When InGa2P3 [I-4m2] (-3.6% uniaxial strain along [100], other dimensions held) is calculated with GFN1-xTB (tight binding), the energy relative to the unstrained cell is 12.73 meV/atom and the uniaxial stress, positive in tension is -5.003 GPa.
We ran AM05 on tetragonal ordered Ga0.5Al0.5Sb [P-4m2] and found that its calculated band gap is 0.43 eV.
When a free-standing 2D crystal of GaTe is calculated with rSCAN (remark: without LO-TO splitting), the highest zone-center phonon frequency is 290 cm⁻¹.
When orthorhombic LiBiI4 [Imma] (ε_biax = -0.5% in the (001) plane) is calculated with DFT-PBE, the mean electron effective mass is 0.39 electron masses.
We ran DFT-PBEsol on monoclinic CdCu3O4 [Pm] and found that its volume is 11.8 Å³ per atom.
We ran DFT-PBE on a sheet of Fe2SbCl (on the lattice of Fe2AsCl) and found that its density of states within about 0.2 eV of the Fermi level is 0.397 states/eV per atom, its spin polarisation near the Fermi level is 23.25 % and its largest spin moment on one atom is 2.483 μB.
We ran DFT-PBE on orthorhombic KTiOTe [Pmm2] (ε_biax = +1% in the (010) plane) and found that its net magnetic moment is 0.27 μB per atom.
When TiSiO4 [F-43m] is calculated with DFT-PBEsol, the lattice constant a is 7.908 Å, the density is 1.880 g/cm³, the mean distance to the nearest neighbour is 1.655 Å, the shortest distance from Ti to its first shell of neighbours is 1.797 Å and the longest distance from Ti to its first shell of neighbours is 1.797 Å.
We ran DFT-PBEsol on cubic NaIn [Pm-3m] (remark: doubtful: it includes the strain energy of another functional's geometry) and found that its energy relative to the C2/m structure is 30.08 meV/atom.
We ran HSE06@PBE on a free-standing 2D crystal of SnSSe (remark: doubtful) and found that its electron affinity is 4.78 eV.
When hexagonal ZrNbN2 [P-6m2] (ε_biax = +1% in the (0001) plane) is calculated with DFT-PBEsol, the lattice constant a is 3.072 Å, the lattice constant c is 5.485 Å, the density is 7.856 g/cm³, the mean distance to the nearest neighbour is 2.225 Å, the shortest distance from Zr to its first shell of neighbours is 2.278 Å and the longest distance from Zr to its first shell of neighbours is 2.278 Å.
We ran DFT (LDA) on trigonal ScAl4GaN6 [P3m1] and found that its mean electron effective mass is 0.96 electron masses.